{"formula": "monoclinic Mg3Hf2Ta2S8", "sg": "Cm", "xc": "r2SCAN meta-GGA", "volumetric mass density [g/cc]": 6.63, "formation energy ΔEcp relative to the most competing phases [meV atom⁻¹]": 67, "cohesion energy [eV per atom]": 5.30}
{"formula": "triclinic Na5Fe3O8", "sg": "P-1", "xc": "r2SCAN+U", "volumetric mass density [g/cc]": 3.94}
{"formula": "monoclinic Bi2HgSe4", "sg": "C2/m", "xc": "r2SCAN+rVV10", "volumetric mass density [g/cc]": 7.81, "formation energy ΔEcp relative to the most competing phases [meV atom⁻¹]": -6, "cohesion energy [eV per atom]": 2.77}
{"formula": "Zn4MnO5", "sg": "P3m1", "xc": "r2SCAN+U", "volumetric mass density [g/cc]": 5.44, "formation energy ΔEcp relative to the most competing phases [meV atom⁻¹]": 8}
{"formula": "orthorhombic Re3B", "sg": "Pnma", "observed": "Re3B (Cmcm): density = 19.355 g/cm³ (X-ray)", "xc": "DFT (PBE)", "volumetric mass density [g/cc]": 18.76, "formation energy ΔEcp relative to the most competing phases [meV atom⁻¹]": 18, "cohesion energy [eV per atom]": 7.63, "total DOS at the Fermi energy [per eV per atom]": 0.61}
{"formula": "K5As2O4(N3)3", "sg": "P1", "xc": "r2SCAN+rVV10", "volumetric mass density [g/cc]": 2.58, "formation energy ΔEcp relative to the most competing phases [meV atom⁻¹]": 125, "cohesion energy [eV per atom]": 4.04}
{"formula": "AuI2Br", "sg": "P21/c", "xc": "r2SCAN+D4", "volumetric mass density [g/cc]": 6.03, "formation energy ΔEcp relative to the most competing phases [meV atom⁻¹]": 6}
{"formula": "tetragonal SrFeH8", "sg": "I-4m2", "xc": "r2SCAN meta-GGA", "volumetric mass density [g/cc]": 3.11, "formation energy ΔEcp relative to the most competing phases [meV atom⁻¹]": 50, "cohesion energy [eV per atom]": 2.73}